formula, space group, system, functional, remark, surface formation energy [J m-2]
Pd7Ag6, #166, "(10-11) face, slab thickness = 13.3 Å", PBEsol, -, 1.31
ScZn2, P6/mmm, "(11-20) surface, 10.7 Å film", r2SCAN+rVV10, -, 1.85
Au4Ag5In, #12, "(100) face, slab thickness = 14.5 Å", WC, doubtful: it includes the strain energy of another functional's geometry, 1.37
Sc2Fe3Al, #194, "(10-10) face, slab thickness = 4.3 Å", PBEsol, -, 2.00
La3Ni4Ga2, #12, "(010) face, slab thickness = 4.2 Å", PET-OMat-S (machine-learned potential), -, 0.99
niobium tetratelluride, #124, "(100) face, slab thickness = 13.0 Å", r2SCAN+SOC, -, 0.13
YSc2Hf3N6, C2/m, "(010) surface, 4.8 Å film", r2SCAN+D3(BJ)+SOC, doubtful: it includes the strain energy of another functional's geometry, 3.61
MgFe6Ge4, R-3m, "(10-11) surface, 8.4 Å film", PBEsol, -, 1.55
Hf2PdGe2, #127, "(100) face, slab thickness = 6.5 Å", HSE12, doubtful: it includes the strain energy of another functional's geometry, 1.90
KNaCu2Te2, P-3m1, "(11-20) surface, 8.8 Å film", HSE06, -, 0.37
calcium ferrate(IV), #62, "(100) face, slab thickness = 7.9 Å", r2SCAN+rVV10, -, 1.23
Li2RaSiS4, #121, "(100) face, slab thickness = 16.5 Å", N12, doubtful: it includes the strain energy of another functional's geometry, 0.40
LuBiO4, C2/c, "(010) surface, 5.5 Å film", PBEsol, -, 1.38
RhAl8, I4/mmm, "(100) surface, 16.8 Å film", r2SCAN, -, 1.09
Fe2Pd8Sb, #12, "(001) face, slab thickness = 11.8 Å", PBEsol, -, 2.05
SrAuIn, #62, "(010) face, slab thickness = 4.7 Å", LDA, doubtful: it includes the strain energy of another functional's geometry, 1.01
InSbTe4, #12, "(010) face, slab thickness = 8.6 Å", HSE06, doubtful: it includes the strain energy of another functional's geometry, 0.18
perovskite strontium hafnium sulfide, -, "(100) face, slab thickness = 10.6 Å", r2SCAN+D3(BJ)+SOC, -, 0.83
yttrium scandate, #148, "(10-11) face, slab thickness = 9.1 Å", PBEsol, -, 1.72
Au7Ag6, R-3m, "(10-11) surface, 4.6 Å film", HSE06, doubtful: it includes the strain energy of another functional's geometry, 0.80
Zn3In, #63, "(110) face, slab thickness = 9.7 Å", PET-OMat-S (machine-learned potential), -, 0.44
Li4CuNCl2, #71, "(010) face, slab thickness = 14.7 Å", r2SCAN, -, 0.41
trigonal Te, P3121, "(0001) surface, 11.9 Å film", PBEsol, -, 0.33
FeRhPd, #129, "(110) face, slab thickness = 5.7 Å", HSE12, doubtful: it includes the strain energy of another functional's geometry, 1.79